PBEsol+DMFT predicts that FeGa4Al [I4/mcm] has a largest long-lived d-shell local moment in the paramagnetic state of 0.565 Bohr magnetons, a largest instantaneous d-electron local moment of 1.759 Bohr magnetons and a mass enhancement m*/m of 1.469.

PBEsol+DMFT predicts that a copper dopant on a nickel site (next to 6 Ni, 3 Pd and 3 Pt) in Ni4 Pd2 Pt1 [R3m, no. 160] (6.25% Cu-doped) has a largest long-lived d-shell local moment in the paramagnetic state of 0.676 Bohr magnetons and a largest instantaneous d-electron local moment of 1.056 Bohr magnetons.

PBEsol+DMFT predicts that a cadmium dopant on an iridium site in Ir3 Nb1 [Pm-3m, no. 221] (1/24 substitution) has a largest long-lived d-shell local moment in the paramagnetic state of 0.093 Bohr magnetons and a largest instantaneous d-electron local moment of 1.696 Bohr magnetons.

PBEsol+DMFT predicts that Ni5 Ta1 [P2/m, no. 10] has a largest long-lived d-shell local moment in the paramagnetic state of 0.107 Bohr magnetons, a largest instantaneous d-electron local moment of 1.030 Bohr magnetons and a mass enhancement m*/m of 1.418.

PBEsol+DMFT predicts that a neutral Nb vacancy in NbCoTe2 [P3m1] (36-atom cell) has a largest long-lived d-shell local moment in the paramagnetic state of 0.610 Bohr magnetons and a largest instantaneous d-electron local moment of 1.708 Bohr magnetons.

PBEsol+DMFT gives In1 O4 Pd2 [I4_1/a, no. 88] a largest long-lived d-shell local moment in the paramagnetic state of 0.040 Bohr magnetons and a largest instantaneous d-electron local moment of 1.030 Bohr magnetons.

PBEsol+DMFT gives a (10-10)-oriented surface of Al2 Cu3 Ti1 [P6_3/mmc, no. 194] (3.5 Å thick film) a largest long-lived d-shell local moment in the paramagnetic state of 0.609 Bohr magnetons, a largest instantaneous d-electron local moment of 1.767 Bohr magnetons and a mass enhancement m*/m of 1.369.

PBEsol+DMFT predicts that a gold dopant on a nickel site (site 4 of 4) in Fe2 Mn1 Ni3 [P4/mmm, no. 123] (16.7% Au-doped) has a largest long-lived d-shell local moment in the paramagnetic state of 3.381 Bohr magnetons and a largest instantaneous d-electron local moment of 3.566 Bohr magnetons.

PBEsol+DMFT gives a (010)-oriented surface of As1 Co1 S1 [Pca2_1, no. 29] (5.5 Å thick film) a largest long-lived d-shell local moment in the paramagnetic state of 0.084 Bohr magnetons and a largest instantaneous d-electron local moment of 1.379 Bohr magnetons.

PBEsol+DMFT predicts that a (10-10)-oriented surface of Cr1 Ru2 [P6_3/mmc, no. 194] (7.1 Å thick film) has a largest long-lived d-shell local moment in the paramagnetic state of 2.453 Bohr magnetons and a largest instantaneous d-electron local moment of 3.113 Bohr magnetons.

PBEsol+DMFT predicts that an ultrathin sheet of rhombohedral CrI3 (1-layer) has a largest long-lived d-shell local moment in the paramagnetic state of 3.366 Bohr magnetons and a largest instantaneous d-electron local moment of 3.548 Bohr magnetons.

PBEsol+DMFT gives a neutral Mn-on-Hf antisite in HfNbMn2 [Fm-3m] (32-atom cell) a largest long-lived d-shell local moment in the paramagnetic state of 1.714 Bohr magnetons and a largest instantaneous d-electron local moment of 2.654 Bohr magnetons.

PBEsol+DMFT predicts that neutral antisite chromium on the arsenic sublattice in As1 Cr3 [Pm-3n, no. 223] (periodic cell with 32 atoms) has a largest long-lived d-shell local moment in the paramagnetic state of 0.496 Bohr magnetons and a largest instantaneous d-electron local moment of 2.046 Bohr magnetons.

PBEsol+DMFT gives Co substituting for Ni in ZrNiInSe3 [Cmcm] (1 in 6) a largest long-lived d-shell local moment in the paramagnetic state of 1.797 Bohr magnetons and a largest instantaneous d-electron local moment of 1.985 Bohr magnetons.

PBEsol+DMFT gives paramontroseite VO2 a largest long-lived d-shell local moment in the paramagnetic state of 0.694 Bohr magnetons and a largest instantaneous d-electron local moment of 1.586 Bohr magnetons.

PBEsol+DMFT predicts that neutral antisite silicon on the iron sublattice in Co3 Fe1 Si4 [R3, no. 146] (periodic cell with 32 atoms) has a largest long-lived d-shell local moment in the paramagnetic state of 0.125 Bohr magnetons and a largest instantaneous d-electron local moment of 1.589 Bohr magnetons.